{"compound": "inverse spinel magnesium gallate", "space_group": "Imma, No. 74", "system": "Ga_Mg[0] center, supercell size: 28 atoms, reference: pure elements", "method": "r²SCAN+rVV10", "remark": "doubtful: it includes the strain energy of another functional's geometry", "energy of formation [eV]": 3.9}
{"compound": "4H-tin disulfide", "system": "nanosheet, 1 ML", "method": "PBE+D3", "valence band maximum below the vacuum level [eV]": 6.9, "measured": "SnS2 (P-3m1): ionisation energy = 6.44 eV (single crystal, 300 K, slight surface contamination, possible band bending, XPS)"}
{"compound": "orthorhombic manganese phosphide(001) surface", "system": "11.7 Å thick layer", "method": "DFT (LDA)", "magnetic moment [Bohr magnetons per atom]": 0.8}
{"compound": "Zr2CN", "space_group": "R-3m, No. 166", "system": "Cl_C center, 1/8 substitution", "method": "PET-OMat-S (machine-learned potential)", "substitution energy [eV]": 1.1}
{"compound": "ordered Hf0.5Zr0.25Ti0.25Si2", "space_group": "Pm, No. 6", "system": "As_Si center (site 6 of 8), 1/16 substitution", "method": "MACE-MPA-0 (machine-learned potential)", "substitution energy [eV]": 0.1}
{"compound": "ordered Sn1.5Ge1.5N4", "space_group": "Pm, No. 6", "system": "v_Sn[0] center (site 1 of 3), supercell of 28 atoms", "method": "DFT (LDA)", "net magnetic moment of the simulation cell (spin only) [μ_B]": 4, "largest single-site spin moment (m_max) [μ_B]": 0.776}
{"compound": "ordered Sn0.5Ge0.5Se", "space_group": "Pmc21, No. 26", "system": "nanosheet, 1 ML", "method": "DFT (LDA)", "remark": "doubtful: it includes the strain energy of another functional's geometry", "E_f [eV per atom]": -0.2}
{"compound": "W2MoGe2Si4", "space_group": "Cm", "method": "DFT-r2SCAN", "DOS near E_F (about ±0.4 eV) [states/eV per atom]": 0.132}
{"compound": "ordered Ge0.5Si2.5N4", "space_group": "Pm, No. 6", "system": "H_i[0] center, supercell size: 28 atoms, reference: pure elements", "method": "DFT (LDA)", "remark": "doubtful: it includes the strain energy of another functional's geometry", "energy of formation [eV]": 2.5}
{"compound": "Ba2HfZrO6", "space_group": "Fm-3m", "method": "DFT-PBE", "a-axis lattice constant [Å]": 8.437}
{"compound": "GaVC2", "space_group": "R3m, No. 160", "system": "W_V center, 1/7 substitution", "method": "DFT-PBE", "remark": "doubtful", "net magnetic moment of the simulation cell (spin only) [μ_B]": 0.000, "largest single-site spin moment (m_max) [μ_B]": 0.000}
{"compound": "Ga3AlIn2N6(10-10) surface", "space_group": "P31m, No. 157", "system": "14.8 Å thick layer", "method": "PBE+D3(BJ)", "valence band maximum below the vacuum level [eV]": 5.4}
{"compound": "Fe3Ni2", "space_group": "C2/m", "method": "MACE-MPA-0 (machine-learned potential)", "lowest q = 0 optical phonon frequency ν_opt (minus sign if imaginary) [1/cm]": 79.27}
{"compound": "moncheite (platinum ditelluride)", "method": "DFT (LDA)", "DOS near E_F (about ±0.4 eV) [states/eV per atom]": 0.411}
{"compound": "hcp lead(0001) surface", "space_group": "P63/mmc, No. 194", "system": "11.7 Å thick layer", "method": "PET-MAD-S 1.6 (machine-learned potential)", "surface energy σ [J/m2]": 0.3, "measured": "Pb (Fm-3m): mean surface energy = 0.56 J/m² (generally measured just below the melting point)"}
{"compound": "Ti3Cr2N5", "space_group": "C2/m", "system": "(100) surface, 17.0 Å film", "method": "DFT-PBEsol", "workfunction [eV]": 3.7}